Simulation summary

clean Ni(111), ordered monolayer of the carboxylic acid C11H5F17O2 (R-COOH → RCOO* + ½ H2, R = 1H,1H,2H,2H-perfluorodecyl), areal density 3.21 nm⁻², 1-molecule supercell
functional: rev-vdW-DF2
remark: this kind of calculation missed its lab check
monolayer thickness (from the uncoated surface's top atom to the molecules', not counting H): 14.1 Å

bare Au(111), ordered monolayer of the sulfonic acid C10H5F17O3S (R-SO3H → RSO3* + ½ H2, R = 1H,1H,2H,2H-perfluorodecyl), 2.75 molecules per nm², 1 per cell
functional: rev-vdW-DF2
remark: this kind of calculation missed its lab check; without the herringbone reconstruction
monolayer thickness (from the uncoated surface's top atom to the molecules', not counting H): 13.1 Å

α-Al2O3 (surface orientation (1-102), no adsorbates), ordered monolayer of the amine C4H11N (R-NH2 → RNH2*, R = butyl), areal density 4.11 nm⁻², 1-molecule supercell
functional: rev-vdW-DF2
remark: this kind of calculation missed its lab check
monolayer thickness (from the uncoated surface's top atom to the molecules', not counting H): 5.2 Å

bare CoSi2(111), ending in a Si-Co-Si trilayer, ordered monolayer of the amine C10H6F17N (R-NH2 → RNH2*, R = 1H,1H,2H,2H-perfluorodecyl), areal density 2.73 nm⁻², 1-molecule supercell
functional: rev-vdW-DF2
remark: this kind of calculation missed its lab check
monolayer thickness (from the uncoated surface's top atom to the molecules', not counting H): 11.5 Å

clean Re(0001), ordered monolayer of the amine C6H7N (R-NH2 → RNH2*, R = phenyl), areal density 4.36 nm⁻², 2-molecule supercell
functional: rev-vdW-DF2
remark: this kind of calculation missed its lab check; not every molecule is bonded to the surface
monolayer thickness (from the uncoated surface's top atom to the molecules', not counting H): 5.9 Å

bare GaN(10-10), ordered monolayer of the carboxylic acid C13H10O2 (R-COOH → RCOO* + H*, R = biphenyl-4-yl, H* on a surface anion), 4.06 molecules per nm², 2 per cell
functional: rev-vdW-DF2
remark: this kind of calculation missed its lab check
monolayer thickness (from the uncoated surface's top atom to the molecules', not counting H): 10.0 Å

bare Ru(10-10), ordered monolayer of the phosphonic acid C4H11O3P (R-PO(OH)2 → RPO3H* + ½ H2, R = butyl), 4.36 molecules per nm², 1 per cell
functional: rev-vdW-DF2
remark: this kind of calculation missed its lab check
monolayer thickness (from the uncoated surface's top atom to the molecules', not counting H): 7.5 Å

bare La2O3(0001) in its hexagonal polymorph, ordered monolayer of the sulfonic acid C18H38O3S (R-SO3H → RSO3* + H*, R = octadecyl, H* on a surface anion), areal density 3.74 nm⁻², 2-molecule supercell
functional: rev-vdW-DF2
remark: this kind of calculation missed its lab check; includes a rearrangement of the surface
monolayer thickness (from the uncoated surface's top atom to the molecules', not counting H): 18.2 Å

clean Ir(111), ordered monolayer of the carboxylic acid C13H26O2 (R-COOH → RCOO* + ½ H2, R = dodecyl), areal density 3.93 nm⁻², 1-molecule supercell
functional: rev-vdW-DF2
remark: this kind of calculation missed its lab check
monolayer thickness (from the uncoated surface's top atom to the molecules', not counting H): 13.1 Å

bare NiAl(110), ordered monolayer of the thiol C11H24OS (R-SH → RS* + ½ H2, R = 11-hydroxyundecyl), 4.33 molecules per nm², 1 per cell
functional: rev-vdW-DF2
remark: this kind of calculation missed its lab check
monolayer thickness (from the uncoated surface's top atom to the molecules', not counting H): 12.5 Å

bare rutile GeO2(110), ordered monolayer of the carboxylic acid C19H38O2 (R-COOH → RCOO* + H*, R = octadecyl, H* on a surface anion), 4.2 molecules per nm², 3 per cell
functional: rev-vdW-DF2
remark: this kind of calculation missed its lab check; sensitive to the slab's thickness
monolayer thickness (from the uncoated surface's top atom to the molecules', not counting H): 18.2 Å

clean Al(111), ordered monolayer of the phosphonic acid C4H11O3P (R-PO(OH)2 → RPO3H* + ½ H2, R = butyl), areal density 4.15 nm⁻², 2-molecule supercell
functional: rev-vdW-DF2
remark: this kind of calculation missed its lab check
monolayer thickness (from the uncoated surface's top atom to the molecules', not counting H): 7.3 Å

clean Pd(111), ordered monolayer of the amine C18H39N (R-NH2 → RNH2*, R = octadecyl), areal density 4.36 nm⁻², 2-molecule supercell
functional: rev-vdW-DF2
remark: this kind of calculation missed its lab check; r2SCAN+rVV10's magnetism here may be an artefact
monolayer thickness (from the uncoated surface's top atom to the molecules', not counting H): 19.6 Å

bare AlN(10-10) surface, ordered monolayer of the carboxylic acid C13H26O2 (R-COOH → RCOO* + H*, R = dodecyl, H* on a surface anion), areal density 2.59 nm⁻², 2-molecule supercell
functional: rev-vdW-DF2
remark: this kind of calculation missed its lab check
monolayer thickness (from the uncoated surface's top atom to the molecules', not counting H): 9.4 Å

bare monoclinic ZrO2(001) substrate, ordered monolayer of the carboxylic acid C19H38O2 (R-COOH → RCOO* + H*, R = octadecyl, H* on a surface anion), areal density 3.73 nm⁻², 1-molecule supercell
functional: rev-vdW-DF2
remark: this kind of calculation missed its lab check; includes a rearrangement of the surface
monolayer thickness (from the uncoated surface's top atom to the molecules', not counting H): 16.4 Å

clean Pt(111), ordered monolayer of the carboxylic acid C12H25NO2 (R-COOH → RCOO* + ½ H2, R = 11-aminoundecyl), areal density 4.28 nm⁻², 2-molecule supercell
functional: rev-vdW-DF2
remark: this kind of calculation missed its lab check
monolayer thickness (from the uncoated surface's top atom to the molecules', not counting H): 13.7 Å